DFT results

According to DFT (r2SCAN), Cr4InNaTe8 (space group F-43m, cubic) has a formation energy of -0.52 eV per atom.

According to r²SCAN+rVV10, ThBa2S6 (space group P42/nmc, tetragonal) has a formation energy of -1.95 eV per atom.